{"compound": "clean (110) surface of tungsten", "system": "reaction Hf(NEtMe)4 → Hf(NEtMe)3* + NEtMe* (Hf(NEtMe)4 = tetrakis(ethylmethylamido)hafnium) at a full inhibitor layer of 3-hexyne (bound by hexyne → C6H9* + ½ H2; 3.4 per nm²), less one molecule per cell,, 1.48 nm² cell, gas at 10 Pa", "method": "transition-state theory on r2SCAN+rVV10", "remark": "not checked against measurements; from a constrained structure, not a true saddle; the final products' energy is unknown; with estimated vibrations", "base-10 logarithm of the per-site net rate in s⁻¹ at 150 °C, assuming no competing reactions": -50.8, "base-10 logarithm of the per-site net rate in s⁻¹ at 250 °C, assuming no competing reactions": -42.5, "base-10 logarithm of the per-site net rate in s⁻¹ at 350 °C, assuming no competing reactions": -36.8}
{"compound": "GaMe3 adsorbed on bare bixbyite In2O3(111)", "system": "coverage 0.56 per nm², reacted: split into GaC2H6 (on O) and CH3 (on O), 1 Ga-C bond opened", "method": "RPBE-D3//r2SCAN+rVV10", "remark": "not checked against measurements; electrons probably enter the slab's conduction band, so it's sensitive to the cell and method; other products may be lower", "reactive adsorption energy relative to the gas-phase molecule (negative = exothermic) [eV]": -2.02}
{"compound": "amorphous HfO2 with 6.7 OH per nm²", "system": "S atom (bonded to H and C, and to Hf of the surface) of intact adsorbed BuSH, coverage 0.84 per nm²", "method": "r2SCAN+rVV10", "remark": "one small patch, and a learned potential made the glass", "sulfur–hydrogen bond length [Å]": 1.35, "sulfur–carbon bond length [Å]": 1.83, "adsorbate–surface S–Hf bond length [Å]": 2.99, "perpendicular height above the outermost heavy atom of the adsorbate-free substrate [Å]": -1.0}
{"compound": "gas-phase dissociation HfMeF → HfMe + F", "method": "ωB97M-V//ωB97X-D3(BJ)", "remark": "not checked against measurements; the spin-orbit correction may lower a closed shell slightly too much", "energy required to break the bond at T = 0 K [eV]": 6.81}